Calculated properties

When a free-standing 2D crystal of monoclinic Hf$_2$S$_3$Se (Pm) (thickness 1 layer) is calculated with r²SCAN+rVV10 (remark: doubtful), the effective mass of electrons is 0.41 m_0.
When cubic Ti$_3$Si (Pm$\bar{3}$n) is calculated with WC, the D(E) averaged from about 0.4 eV below to about 0.4 eV above E$_F$ is 1.433 states/eV per atom.
We ran r²SCAN on a (001) film of MgCd4O5 (about 9 Å thick) and found that its computed minimum direct energy gap is 1.078 eV.
We ran GGA-PBEsol on a (100)-oriented film of PtTe$_5$ (≈10-Å-thick layer) and found that its unit-cell edge length a is 4.110 Å, its lattice constant b is 8.086 Å, its nearest-neighbor distance averaged over all atoms is 2.721 Å and its thickness d from the bottommost to the topmost atom is 8.182 Å.
We ran r²SCAN on monoclinic Cd$_4$Hg$_6$Se$_4$Te$_5$S (Pm) and found that its mean atomic volume is 31.9 Å³ per atom.
We ran DFT-LDA on Bi incorporated on the Sn sublattice (site 1 of 2) in monoclinic MgPbSn$_2$Te$_4$ (P2/m) (1 in every 8 substituted) and found that its computed gap between the highest occupied and lowest unoccupied levels is 0.000 eV.
When the (0001) facet of hexagonal Ir$_3$Rh (P6$_3$/mmc) (slab thickness = 11.0 Å) is calculated with HSEsol, the D(E) averaged from about 0.2 eV below to about 0.2 eV above E$_F$ is 0.844 states/eV per atom.
We ran r²SCAN on a neutral Mg interstitial in Mg2Cd3ZnSe6 (Cm) (36-atom cell, from the pure elements) and found that its formation energy is 0.92 eV.